Calculated properties

Au substituting for Si at the Σ7 (321)[-111] symmetric tilt grain boundary in diamond-cubic Si, most stable site, charge 0, one solute atom per 1.66 nm²; DFT-r2SCAN; shortest Au–Si interatomic distance involving the solute: 2.36 angstrom; Bader charge of the Au solute: -1.23 e; Hirshfeld magnetic moment on the Au solute atom: 0.15 μ_B; V_Voronoi of the Au solute: 20.5 Å^3